BaMgO2 [Cmcm], hydrogen interstitial defect by r2SCAN with HSE06 band edges → (+/−) CTL above the VBM 3.52 eV, (+/−) CTL below the CBM 1.16 eV
K2NiF4-type HfO4Sr2, substitutional niobium on the hafnium site by DD-RSH-CAM (remark: The perfect crystal gains by a distortion that a defect or a carrier set off in another calculation, so it is probably unstable at 0 K, and these numbers are for the undistorted form) → (+/0) CTL above the VBM 4.57 eV, donor ionization energy (+/0) 2.14 eV, acceptor ionization energy (0/−) 5.48 eV, (0/−) CTL below the CBM 1.23 eV, (−/2−) CTL above the VBM 6.09 eV, (−/2−) CTL below the CBM 0.62 eV
Cd4Te2SeS [I-42m], F on Te's site by DFT-HSE06 (remark: further charges may be stable) → (+/−) CTL above the VBM 1.33 eV, (+/−) CTL below the CBM 0.05 eV
Ba2BiSbO6 [R-3], K on Ba's site by r2SCAN with HSE06 band edges → acceptor ionization energy (0/−) 0.01 eV, (0/−) CTL below the CBM 2.85 eV